| Formula | Functional | Remark | Result |
|---|---|---|---|
| glassy germanium-sulfur (47 at.% Ge and 53 at.% S) | r2SCAN with HSE06's shift | a learned potential made the glass; this method failed a lab check: Tauc gap, between like materials | calculated Tauc gap 1.13 eV |
| glassy indium-arsenic-selenium (8 at.% In, 49 at.% As and 43 at.% Se) | r2SCAN with HSE06's shift | a learned potential made the glass; this method failed a lab check: Tauc gap, between like materials | calculated Tauc gap 1.24 eV |
| glassy Si₁₆.₁P₉Ti₄.₈B₂.₃O₆₇.₈ | r2SCAN with HSE06's shift | a learned potential made the glass | calculated Tauc gap 4.31 eV; refractive index at 633 nm 1.611 |
| glassy IGTO (Sn:Ga:In = 71:15:14) | r2SCAN with HSE06's shift | a learned potential made the glass | calculated Tauc gap 2.29 eV; refractive index at 633 nm 2.066 |
| amorphous Ta69Si31 oxide | r2SCAN with HSE06's shift | a learned potential made the glass | calculated Tauc gap 4.91 eV; refractive index at 633 nm 1.913 |
| amorphous Si60Al40 oxynitride with 28% N | r2SCAN with HSE06's shift | a learned potential made the glass | calculated Tauc gap 5.35 eV; refractive index at 633 nm 1.693 |
| a-Si<sub>0.73</sub>B<sub>0.27</sub>O<sub>1.865</sub> | r2SCAN with HSE06's shift | a learned potential made the glass | calculated Tauc gap 8.10 eV; refractive index at 633 nm 1.458 |
| glassy germanium-antimony-tellurium (30 at.% Ge, 18 at.% Sb and 52 at.% Te) | r2SCAN with HSE06's shift | a learned potential made the glass; this method failed a lab check: Tauc gap, between like materials | calculated Tauc gap 0.511 eV |
| glassy Hf₁₂Zr₈.₆Nb₆.₆Al₆O₆₆.₈ | r2SCAN with HSE06's shift | a learned potential made the glass | calculated Tauc gap 4.38 eV; refractive index at 633 nm 2.116 |
| glassy (Hf₀.₅₆Ti₀.₄₄)O₂ | r2SCAN with HSE06's shift | a learned potential made the glass | calculated Tauc gap 4.16 eV; refractive index at 633 nm 2.214 |
| glassy Al₂₀.₂La₁₁.₉Hf₅.₃Si₃.₇O₄₄.₁N₁₄.₇ | r2SCAN with HSE06's shift | a learned potential made the glass | calculated Tauc gap 4.34 eV; refractive index at 633 nm 1.982 |
| glassy arsenic-selenium (44 at.% As and 56 at.% Se) | r2SCAN with HSE06's shift | a learned potential made the glass; this method failed a lab check: Tauc gap, between like materials | calculated Tauc gap 1.55 eV |
| glassy Si₃₅.₂Al₃.₉O₂₉.₈N₃₁ | r2SCAN with HSE06's shift | a learned potential made the glass | calculated Tauc gap 5.18 eV; refractive index at 633 nm 1.791 |
| glassy germanium-arsenic-tellurium-selenium (31 at.% Ge, 19 at.% As, 18 at.% Te and 32 at.% Se) | r2SCAN with HSE06's shift | a learned potential made the glass; this method failed a lab check: Tauc gap, between like materials | calculated Tauc gap 0.883 eV |
| glassy Zr₂₀.₅Ta₁₁O₆₈.₅ | r2SCAN with HSE06's shift | a learned potential made the glass | calculated Tauc gap 4.83 eV; refractive index at 633 nm 2.184 |
| amorphous Ge11Sb8Se81 | r2SCAN with HSE06's shift | a learned potential made the glass; this method failed a lab check: Tauc gap, between like materials | calculated Tauc gap 1.62 eV |
| amorphous Ge13Sb8Se59S20 | r2SCAN with HSE06's shift | a learned potential made the glass; this method failed a lab check: Tauc gap, between like materials | calculated Tauc gap 1.76 eV |
| glassy Nb₁₁.₇Ga₂.₂Te₁₇.₈O₆₈.₃ | r2SCAN with HSE06's shift | a learned potential made the glass | calculated Tauc gap 3.60 eV; refractive index at 633 nm 2.163 |
| glassy germanium-tellurium-selenium (28 at.% Ge, 35 at.% Te and 37 at.% Se) | r2SCAN with HSE06's shift | a learned potential made the glass; this method failed a lab check: Tauc gap, between like materials | calculated Tauc gap 0.954 eV |
| amorphous Si50Al25P25 oxide | r2SCAN with HSE06's shift | a learned potential made the glass | calculated Tauc gap 7.18 eV; refractive index at 633 nm 1.501 |
| amorphous Al94Ti6 oxide | r2SCAN with HSE06's shift | a learned potential made the glass | calculated Tauc gap 4.15 eV; refractive index at 633 nm 1.725 |
| amorphous Ti64Ga31Ge5 oxide | r2SCAN with HSE06's shift | a learned potential made the glass | calculated Tauc gap 4.20 eV; refractive index at 633 nm 2.219 |
| glassy arsenic-antimony-tellurium-selenium (6 at.% As, 50 at.% Sb, 20 at.% Te and 24 at.% Se) | r2SCAN with HSE06's shift | a learned potential made the glass; this method failed a lab check: Tauc gap, between like materials | calculated Tauc gap 0.632 eV |
| glassy germanium-silicon-arsenic-selenium (9 at.% Ge, 29 at.% Si, 27 at.% As and 35 at.% Se) | r2SCAN with HSE06's shift | a learned potential made the glass; this method failed a lab check: Tauc gap, between like materials | calculated Tauc gap 1.47 eV |